Computed values

Task: estimate the PBE0 result for Ba8RuTa15O48 (space group P312, trigonal) (remark: the magnetic order is undecided).
Answer: total magnetic moment per atom 0.04 μB/atom

Task: estimate the r2SCAN result for Ti7Ta5Pd16 (space group Pmmm).
Answer: total magnetic moment per atom 0.00 μB/atom

Task: estimate the r2SCAN result for the (100) surface of HfTa2ON4 (space group Cmcm).
Answer: γ_surf 1.44 J m⁻²

Task: estimate the r2SCAN result for BaThO3 (space group Pnma).
Answer: mass density 7.58 g cm⁻³, energy above the lowest-energy combination of other phases 10 meV/atom and cohesion energy 6.91 eV atom⁻¹
Experimentally, BaThO3 (cubic perovskite, Pm-3m) has a density of 7.63 g/cm³ (theoretical density).

Q: What does HSE06 give for Ba2Al2Se5 (space group Pbca, orthorhombic)?
A: The calculated band gap E_g is 3.42 eV.

Task: estimate the r2SCAN result for Sc2Re3Al(0001) (space group P63/mmc, hexagonal).
Answer: work function 3.67 eV

Q: What does r2SCAN give for BiIn3O6 (space group Ia-3, cubic)?
A: The bulk modulus B is 158 GPa.

Q: What does r2SCAN+rVV10 give for PdAs2(100) (space group Pnnm, orthorhombic)?
A: The work function is 4.90 eV.

Task: estimate the r2SCAN result for LiAl16Te8S16 (space group Cm, monoclinic) (remark: the magnetic order is undecided).
Answer: total magnetic moment per atom 0.02 μB/atom

Task: estimate the r2SCAN result for AgCuMg4In2S8 (space group Pm, monoclinic).
Answer: total magnetic moment per atom 0.00 μB/atom

Q: What does HSE06 give for Mg4HgS5 (space group R3m)?
A: The mean atomic volume is 23.3 Å³/atom.

Q: What does r2SCAN+U+rVV10 give for Co8AlTi3TcSi16O51 (space group P1, triclinic)?
A: The mass density is 2.56 g cm⁻³ and the energy above the lowest-energy combination of other phases is 106 meV/atom.